crystal & symmetry & system & method & remark & result \\
\hline
Sn$_2$BiNbO$_6$ & R3, #146 & uniaxial strain ε = +1.5% along [11$\bar{2}$0] & DFT (LDA) & doubtful & electron effective mass 1.14 m0 \\
chalcopyrite CuBSe2 & I-42d & at 3 GPa & AM05 & - & calculated smallest direct gap 1.327 eV \\
ZnSiO3 & R32 & -1% biaxial strain in the (0001) plane & DFT-PBEsol & - & static ε$_r$ 16 \\
CdPbAs$_2$ & Ama2, #40 & - & GAM & - & spectral reflectance at 589 nm 37.53 %; index of refraction at 589 nm 3.058; extinction coefficient at 589 nm 1.765; index of refraction at 193 nm 0.865; extinction coefficient at 193 nm 1.913 \\
perovskite YScO$_3$ & - & uniaxial strain ε = -1% along [001] & HSE12s & - & lowest photon energy hν with α ≥ 10 μm⁻¹ 7.079 eV; spectral reflectance at 589 nm 10.75 %; index of refraction at 589 nm 1.976; extinction coefficient at 589 nm 0.000; index of refraction at 193 nm 2.438; extinction coefficient at 193 nm 0.000 \\
NaSrPbNbO6 & F-43m & - & AM05 & - & calculated band-gap energy 1.9 eV \\
ZnGa$_2$SeTe$_3$ & P1, #1 & P1 site ordering, fraction of unlike pairs = 50% & M08-HX & - & calculated band-gap energy 4.4 eV \\
NbTa$_5$Mo$_6$ & Immm, #71 & strained +1.8% in shear between [001] and [010] & DFT-PBEsol & - & calculated band-gap energy 0.0 eV \\